Calculated properties

## reaction of HF with Si(OH)2F–OSi(OH)3 (model compound for SiO2) that cleaves the Si–O linkage in aqueous solution, 2 further explicit waters, etchant at 1 mol/L, associative path
DLPNO-CCSD(T)/CBS//B3LYP-D4 plus ωB97M-V/SMD solvation results
remark: this method missed its lab check
ΔG‡(25 °C, largest rise from reactants or any earlier minimum): 53.3 kJ mol⁻¹
log10(k_Eyring/s⁻¹) per bond at 25 °C with 1 mol/L etchant: 3.5

## cleavage of Si(SiH3)(OH)2-H at the Si-H bond by HF in the presence of H3O⁺ in aqueous solution, as a model of silicon, 3 further explicit waters, etchant at 1 mol/L, its parts already together, an alternative to the lowest path found, associative path
r²SCAN-D4/SMD//B3LYP-D4 results
remark: this method missed its lab check
ΔG‡(25 °C, largest rise from reactants or any earlier minimum): 55.3 kJ mol⁻¹